an isolated pair of neutral Zr and Tl atoms, lowest electronic state found, relative to the separate atoms / scalar-relativistic CCSD(T) (remark: not checked against measurements) / interaction energy (0.35 Å apart): 10894.4 eV
InGaZnO4 in the amorphous state, O atom (bonded to 2 In and 1 Ga; 3.99 Å from the defect) at an O vacancy (charge 0; the missing O was bonded to 1 Ga and 3 Zn; nearest metals Ga at 1.5 Å, Zn at 1.5 Å, Zn at 2.6 Å, Zn at 2.7 Å and Ga at 3.6 Å) / r²SCAN (remark: such values missed their lab check; a learned potential made the glass) / quadrupole coupling C_Q of ¹⁷O: 5.46 MHz / field-gradient asymmetry η: 0.52